crystal & symmetry & system & method & electron affinity [eV] \\
\hline
Pb$_3$S$_2$Se & P2$_1$/m, monoclinic & (010) facet, 6.0 Å thick & HSE06 & 2.64 \\